AlNaTe2 (space group I-42d) was studied in DFT (LDA), where its mean electron mass equals 0.19 electron masses.
Within DFT (LDA), AuCl3 (space group P21/c) is found to have a mean electron mass of 2.39 electron masses.
CaSrRb2AsP (space group Pm) was studied in DFT (PBEsol), where its mean electron mass equals 0.24 electron masses.
Zn2Cd3Te5 (space group I-4m2) was studied in DFT (PBEsol), where its mean electron mass equals 0.07 electron masses.
Li5PTe (space group P4/mmm) was studied in OFR2, where its mean electron mass equals 0.43 electron masses.
Within r²SCAN+D3(BJ)-ATM, C16H10ZnN4S4 (space group C2) (-1% biaxial strain in the (010) plane) is found to have a mean electron mass of 2.67 electron masses.
Within WC, CdCr2GeO6 (space group R3) is found to have a mean electron mass of 1.41 electron masses.
Within GLLB-SC, WOBr4 (space group I4) ((001) in-plane biaxial strain of -2.25%, no out-of-plane cell relaxation) is found to have a mean electron mass of 1.06 electron masses.
Within DFT (LDA), HfO2 (space group Pbca) is found to have a mean electron mass of 0.87 electron masses.
Within LAK, anticotunnite Li2O (at 12 GPa) is found to have a mean electron mass of 1.04 electron masses.
Within optPBE-vdW, rhombohedral NbKO3 (space group R3m) is found to have a mean electron mass of 0.84 electron masses.
Within PBEsol+D3(BJ), NaClF (space group I4/mmm) (+1.6% biaxial strain in the (110) plane, other dimensions held) is found to have a mean electron mass of 1.03 electron masses.
HgZnCuBSe4 (space group I-4) was studied in mBEEF, where its mean electron mass equals 0.10 electron masses.
Within DFT (r2SCAN), coesite (SiO2) (space group C2/c) (-0.8% uniaxial strain along [001]) is found to have a mean electron mass of 0.47 electron masses. Experimentally, SiO2 (amorphous) has an electron mass of 0.5 m_e (film, tunnelling effective mass, thermally grown thin oxide, Fowler-Nordheim tunnelling).
Within TASK, AuTlS2 (space group Cmcm) is found to have a mean electron mass of 0.57 electron masses.
YbOCl (space group R-3m) (-2% uniaxial strain parallel to [11-20]) was studied in HSE06+D3, where its mean electron mass equals 1.17 electron masses.
MgCaPF (space group P4/nmm) was studied in r²SCAN+rVV10, where its mean electron mass equals 0.41 electron masses.
In2Al4As3P3 (space group P3m1) (-0.75% biaxial strain in the (0001) plane) was studied in DFT (r2SCAN), where its mean electron mass equals 0.34 electron masses.
Zn3STe2 (space group P3m1) (+1% uniaxial strain along [1-100]) was studied in DFT (r2SCAN), where its mean electron mass equals 0.17 electron masses.
Within DFT (LDA), AlCuC4N4 (space group P-43m) is found to have a mean electron mass of 2.74 electron masses.
SrPbH2O2ClBr (space group P3m1) (+1.6% uniaxial strain along [11-20]) was studied in DFT (r2SCAN), where its mean electron mass equals 0.51 electron masses.
Within SCAN+rVV10, Mg8SSe7 (space group P3m1) (-3% (0001) biaxial strain) is found to have a mean electron mass of 0.22 electron masses.
Within r²SCAN+D3(BJ), ZrSnTiS3Se3 (space group R3) is found to have a mean electron mass of 0.74 electron masses.
C5H5Cl3Hf (space group P21/m) (at 1.5 GPa) was studied in r²SCAN+D3(BJ), where its mean electron mass equals 1.74 electron masses.
Ag2SrSiO3Se (space group P1) was studied in DFT (PBEsol) (remark: doubtful: it relaxed to a cell whose proportions differ from the given one's by over 8%), where its mean electron mass equals 0.24 electron masses.
C4H5BrN2O (space group P-1) (at 1 GPa) was studied in r²SCAN+D3(BJ) (remark: doubtful), where its mean electron mass equals 3.18 electron masses.
Within hybrid DFT (HSE06), Pt3Ti2ZrSi3 (space group P3m1) ((0001) in-plane biaxial strain of +2%, no out-of-plane cell relaxation) is found to have a mean electron mass of 1.45 electron masses.
Within DFT (PBEsol), Cu2Cs3I (space group P4/mmm) (keeping the Cs3Au2I lattice) is found to have a mean electron mass of 0.32 electron masses.
Within DFT (LDA), AlAgS2 (space group P3m1) is found to have a mean electron mass of 0.36 electron masses.
p-chloranil (C6Cl4O2) (+1.5% (001) biaxial strain) was studied in GAM (remark: doubtful), where its mean electron mass equals 5.33 electron masses.
Within vdW-DF2, GaBNP (space group C2/m) is found to have a mean electron mass of 0.43 electron masses.
Within DFT (r2SCAN), SbInF6 (space group R-3) (-2.25% (0001) biaxial strain) is found to have a mean electron mass of 0.60 electron masses.